Computed values

compound & space group & case & method & remark & result \\
\hline
monoclinic PbSn$_{4}$S$_{5}$ & C2/m & - & PET-OMat-S (machine-learned potential) & - & K$_{0}$ 53 GPa \\
tetragonal NdPt$_{2}$SiGe & I4mm & - & DFT-PBEsol & - & volume 18 Å^3/atom \\
orthorhombic ordered Mg$_{0.5}$Cd$_{0.5}$Se & Amm2 & (100) plane strained biaxially by +0.5% & SOGGA & - & median optical excitation energy 5.292 eV; strain energy 0.052 meV/atom; half-trace of the in-plane stress tensor (compression negative) 0.164 GPa \\
cubic potassium astatide & Fm$\bar{3}$m & - & DFT-PBEsol & - & E$_{f}$ -1.4 eV atom⁻¹ \\
monoclinic TiSi$_{2}$O$_{6}$ & C2 & uniaxial strain ∥ [010]: +3.6%, transverse dimensions constant & DFT-r2SCAN & doubtful & electron effective mass 5.03 m₀ \\
cubic Ta$_{7}$Co & Im$\bar{3}$m & - & HSE12s & - & volume 17 Å^3/atom \\
tetragonal Ti$_{3}$MoRu$_{3}$Co & P4mm & (100) plane strained biaxially by +3% & DFT-HSE06 & - & magnetic moment per atom 0.3 μB per atom \\
trigonal KAlBiH & P3m1 & - & PET-OMat-S (machine-learned potential) & - & min. optical phonon freq. at Γ (imag. as negative) 77.77 cm-1 \\
monoclinic InAl$_{2}$GaSb$_{3}$As & Pm & - & DFT-r2SCAN & - & E$_{f}$ -0.3 eV atom⁻¹ \\
tetragonal Cs$_{2}$RbNbOF$_{5}$ & I4mm & - & DFT-r2SCAN & - & lattice parameter a 6.671 angstrom; c-axis lattice parameter 9.351 angstrom; calculated density 4.430 g/cm^3; mean nearest-neighbour distance 2.310 angstrom; distance from oxygen to the closest atom in its first coordination shell 1.781 angstrom; largest O–ligand distance in the first coordination shell 1.781 angstrom \\
ZrSc2Pt3Zn3 & Amm2 & - & DFT-HSE06 & - & volume 17 Å^3/atom \\
monoclinic Hf$_{3}$ZrPd$_{4}$Ge$_{4}$ & Pm & (001) plane strained biaxially by +0.5% & DFT-PBEsol & - & volume 17 Å^3/atom \\
hexagonal MnNiGe & P6$_{3}$/mmc & - & DFT-PBEsol & - & volume 12 Å^3/atom \\
perovskite yttrium orthoscandate & - & uniaxial strain ε = -2% along [001] & PET-OMAD-S (machine-learned potential) & - & volume 12 Å^3/atom \\
tetragonal MgMnSe$_{2}$ & P$\bar{4}$m2 & - & DFT-PBEsol & - & E$_{f}$ -0.7 eV atom⁻¹ \\
tetragonal OsCuC$_{5}$N$_{6}$O & I4mm & - & DFT-PBEsol & - & volume 21 Å^3/atom \\